Computed values

Task: estimate the DFT (r2SCAN) result for Ag2CaGe (Fm-3m).
Answer: ΔH_f -0.19 eV atom⁻¹

Task: estimate the DFT (r2SCAN) result for Sn5Pb4Si3 (P3m1) (at 0.5 GPa).
Answer: lattice parameter a 4.491 angstrom, length of lattice vector c 22.46 angstrom, ρ 6.378 g/cm3, average nearest-neighbor distance 2.708 angstrom, shortest Pb nearest-neighbour distance 2.704 angstrom and maximum distance from Pb to its first-shell neighbors 2.990 angstrom

Task: estimate the PBEsol+DMFT result for Co2PtNiN (P4/mmm) (at 10 GPa).
Answer: calculated E_g 0.00 eV

Q: What does OFR2 give for CrTiN2 (Cm)?
A: The electronic DOS in a window of about ±0.4 eV centered on the Fermi energy is 0.374 states/eV per atom and the largest on-site spin moment is 2.168 Bohr magnetons.